formula; space group; theory; result
Ag2IF·H2O; P21; r²SCAN+SOC; intrinsic carrier concentration ni at T = 900 K 7.8e+15 per cm³
half-Heusler TmAuSn; -; HSE06; "intrinsic carrier concentration ni at T = 300 K 8.4e+17 per cm³; intrinsic carrier concentration ni at T = 600 K 1.3e+19 per cm³; intrinsic carrier concentration ni at T = 900 K 4.1e+19 per cm³"
SrSi2-type BaSi2; -; HSE06+SOC; "intrinsic carrier concentration ni at T = 300 K 3.3e+16 per cm³; intrinsic carrier concentration ni at T = 600 K 3.8e+18 per cm³; intrinsic carrier concentration ni at T = 900 K 2.5e+19 per cm³"
tetragonal Bi2Cu2O2SeS; P4mm, tetragonal; HSE06+SOC; "intrinsic carrier concentration ni at T = 600 K 2.5e+16 per cm³; intrinsic carrier concentration ni at T = 900 K 8e+17 per cm³"